Computed values

At the GGA-PBEsol level, Ti_6/m-HfO2(-111) (clean surface) (adsorbed without reacting with the surface) (remark: the same calculation in r2SCAN+rVV10 missed its lab check; rests on an intact structure that is metastable against reacting with the surface; the flat form isn't level) shows an energy of the heaped or upright form less the flat-lying form of -1.34 eV. According to rev-vdW-DF2//r2SCAN+rVV10, the reaction O-H* + O-Al(OH)2* → (O)2Al(OH)* + H2O (condensation; following O-H* + AlMe3 → O-AlMe2* + CH4 and then O-AlMe2* + H2O → O-AlMe(OH)* + CH4 and then O-AlMe(OH)* + H2O → O-Al(OH)2* + CH4; the grafted Al is bonded to one O and one OH of the surface) on a-SiO2 surface with an areal OH density of 4.1 × 10¹⁴ cm⁻² (lateral cell size 1.45 nm²) (remark: not checked against measurements; one patch of a glass that a learned potential made) has a reaction energy (to the separated products) of 1.49 eV, a reaction energy (to the separated products, at the best site found) of 1.22 eV, a reaction energy (to the adsorbed products, before desorption) of 0.05 eV and a desorption energy of the gaseous product of 1.44 eV. According to RPBE//r2SCAN+rVV10, the etch step Br2(g) → Br (held as an anion, near the surface but with no covalent bond to it) + Br (on a further Si and its neighbour Si), with the surface's Si-Si parted (the first reaction of Br2 near the Si-Si chain bond of (*Si)(*SiH)2SiBr) on (110) surface of silicon with every outermost atom terminated by a single hydrogen atom (1.25 nm² slab model) (remark: r2SCAN+rVV10 missed its lab check on barriers; a lower path may exist; another bond may react more easily) has an activation barrier (from the adsorbed state) of 0.91 eV, a transition-state energy (relative to the separated reactants) of 0.90 eV, a reverse barrier of -0.11 eV and an overall barrier (largest rise from any state to a later one) of 1.01 eV. According to harmonic transition-state theory on RPBE//rev-vdW-DF2, the reaction Ru(acac)2(CO)2* → Ru(acac)(CO)2* + acac* on Ru(0001) precovered with 23.9 B per nm² (1.59 nm² cell, acac: acetylacetonate) (remark: the surface itself rearranges; the search may have missed a lower arrangement of the layer; only an estimate, as no saddle converged; may be too fast, as any rise to the separated fragments isn't counted; the reactant is unbound in this method, so this means little) has a log10 of the forward rate constant in s⁻¹ (200 °C) of -12.9, a log10 of the forward rate constant in s⁻¹ (300 °C) of -8.4 and a log10 of the forward rate constant in s⁻¹ (400 °C) of -5.3. At the PBEsol on rescaled r2SCAN geometries level, a freestanding 4.91-nm-thick (110)-oriented thin film of cubic Mo [Im-3m] (number of atomic layers: 22, T: 300 K, transport axis: [001]) (remark: not checked against measurements) shows a ballistic conductance per width of 81.3 G₀/nm, a ballistic conductance per cross-sectional area of 1.29 ×10¹⁵ S/m², a ratio to the bulk's ballistic conductance per area of 0.986 and a ratio to the bulk's conductivity (at the same constant relaxation time) of 0.908. At the transition-state theory on r2SCAN+rVV10 level, the reaction In(CH3)3(g) → In(CH3)2* + CH3* (dissociative adsorption; In(CH3)2 goes to the Ge rest atom and CH3 to the Ge adatom) at an adatom and the nearest rest atom (bare Ge and bare Ge) on clean Ge(111)-(2×2) with adatoms (lateral cell area of 1.66 nm²) (remark: this method missed its lab check on barriers) shows a log10 of the rate constant of crossing the barrier in s⁻¹ (from the adsorbed state, 300 °C) of 11.2, a log10 of the rate constant of crossing the barrier in s⁻¹ (from the adsorbed state, 400 °C) of 11.4 and a log10 of the rate constant of crossing the barrier in s⁻¹ (from the adsorbed state, 500 °C) of 11.5. At the r2SCAN+rVV10 on r2SCAN geometries level, the recoil ejection of Cl from the surface of initially bare Cu(111), then modified (added Cl: 18.2 per nm²) (kick along the outward normal to the Cl atom, which has 2 Cl-Cu bonds to the surface and is outermost, 0.66 nm² cell at 0 K) (remark: the same calculation in r2SCAN missed its lab check on differences between elements' cohesive energies) shows a frozen-atom removal energy (to take neutral Cl far away with every atom frozen) of 3.96 eV.